{"compound": "Ag₉Cu (110) surface", "space_group": "Pmmm, No. 47", "system": "slab thickness = 6.9 Å", "method": "r²SCAN", "average distance from each atom to its closest neighbor [Å]": 2.805, "distance between the top and bottom atomic planes of the slab [Å]": 4.704, "smallest interatomic separation [Å]": 2.598}
{"compound": "WTiO₄ (100) surface", "space_group": "P2₁2₁2, No. 18", "system": "slab thickness = 11.6 Å", "method": "r²SCAN", "average distance from each atom to its closest neighbor [Å]": 1.902, "distance between the top and bottom atomic planes of the slab [Å]": 11.66, "smallest interatomic separation [Å]": 1.828}
{"compound": "TaMoSi (010) surface", "space_group": "Ima2, No. 46", "system": "slab thickness = 12.0 Å", "method": "r²SCAN", "average distance from each atom to its closest neighbor [Å]": 2.532, "distance between the top and bottom atomic planes of the slab [Å]": 10.49, "smallest interatomic separation [Å]": 2.420}
{"compound": "Al₂SbBi (110) surface", "space_group": "I4̄2d, No. 122", "system": "slab thickness = 8.8 Å", "method": "HSE06", "average distance from each atom to its closest neighbor [Å]": 2.681, "distance between the top and bottom atomic planes of the slab [Å]": 7.293, "smallest interatomic separation [Å]": 2.654}
{"compound": "Y₃Te₂Se (110) surface", "space_group": "I4/mmm, No. 139", "system": "slab thickness = 8.9 Å", "method": "r²SCAN", "average distance from each atom to its closest neighbor [Å]": 2.861, "distance between the top and bottom atomic planes of the slab [Å]": 6.579, "smallest interatomic separation [Å]": 2.699}
{"compound": "Hf₂ZrN (110) surface", "space_group": "Pnna, No. 52", "system": "slab thickness = 9.4 Å", "method": "r²SCAN", "average distance from each atom to its closest neighbor [Å]": 2.190, "distance between the top and bottom atomic planes of the slab [Å]": 7.962, "smallest interatomic separation [Å]": 2.059}
{"compound": "Fe₃GaAl (101̄1) surface", "space_group": "R3̄m, No. 166", "system": "slab thickness = 12.5 Å", "method": "PBEsol", "average distance from each atom to its closest neighbor [Å]": 2.410, "distance between the top and bottom atomic planes of the slab [Å]": 11.45, "smallest interatomic separation [Å]": 2.308}
{"compound": "Ti3MnPd4", "space_group": "P4/mmm", "system": "(110) surface, 8.7 Å film", "method": "PBEsol", "average distance from each atom to its closest neighbor [Å]": 2.516, "distance between the top and bottom atomic planes of the slab [Å]": 6.765, "smallest interatomic separation [Å]": 2.381}